formula & space group & system & functional & result \\
\hline
HfRuCoAl intermetallic & Imm2, no. 44 & - & LDA & calculated bandgap energy 0.00 eV \\
Al6P3AsSb2 & P3m1 & neutral P-on-Al antisite (site 1 of 6), 48-atom cell, from the pure elements & r²SCAN & defect formation enthalpy ΔH$_{f}$ 1.66 eV \\
Pt2Sn & I4/mmm & (100) surface, 5.9 Å film & PET-MAD-S 1.6 (machine-learned potential) & surface energy γ 1.47 J/m2 \\
cadmium zinc selenide CdZnSe$_{2}$ & C2, no. 5 & neutral Zn interstitial (Zn$_\text{i}$), 36-atom host supercell, chemical potentials taken from the elemental phases & PBEsol & defect formation enthalpy ΔH$_{f}$ 2.02 eV \\